Simulation summary

An O atom (bonded to 3 In and 1 Zn; 1.88 Å from the defect) at an O vacancy (charge +2; the missing O was bonded to 2 In, 1 Ga and 1 Zn; nearest metals Zn at 1.9 Å, In at 2.3 Å, In at 2.5 Å, Ga at 2.5 Å and Ga at 3.6 Å) in In-Ga-Zn oxide (amorphous, 10:1:1 metal atomic ratio) was studied in HSE06 on r2SCAN geometries (remark: such values missed their lab check; a learned potential made the glass), where its ¹⁷O quadrupole coupling constant (C_Q) equals -3.26 MHz. An O atom (bonded to 2 In and 2 Zn; 3.71 Å from the defect) at an O vacancy (charge +2; the missing O was bonded to 1 In and 3 Zn; nearest metals In at 2.1 Å, Zn at 2.3 Å, Zn at 2.5 Å, Zn at 2.8 Å and Ga at 3.4 Å) in In-Ga-Zn oxide (amorphous, 1:1:2 metal atomic ratio) was studied in DFT-r2SCAN (remark: such values missed their lab check; a learned potential made the glass), where its ¹⁷O quadrupole coupling constant (C_Q) equals -3.00 MHz and its quadrupolar asymmetry equals 0.59. An O atom (bonded to 4 In; 3.28 Å from the defect) at an O vacancy holding one H (charge +1; as H on metal; the missing O was bonded to 2 In and 2 Zn; nearest metals In at 2.1 Å, Zn at 2.2 Å, Zn at 2.6 Å, In at 2.6 Å and Zn at 3.3 Å) in amorphous In-Zn-O with In:Zn = 2:1 was studied in LAK on r2SCAN geometries (remark: such values missed their lab check; a learned potential made the glass), where its ¹⁷O quadrupole coupling constant (C_Q) equals -2.20 MHz. An O atom (bonded to 2 Ga; 2.85 Å from the defect) at interstitial H (charge -1; as H on metal; nearest metals Ga at 1.5 Å, Ga at 2.0 Å, Ga at 3.2 Å, Zn at 3.3 Å and Ga at 3.6 Å) in amorphous Ga-Zn-O with Ga:Zn = 5:1 was studied in DFT-r2SCAN (remark: such values missed their lab check; a learned potential made the glass; usually not the lowest form at this charge; includes a lasting rearrangement of the glass), where its ¹⁷O quadrupole coupling constant (C_Q) equals -5.10 MHz and its quadrupolar asymmetry equals 0.79.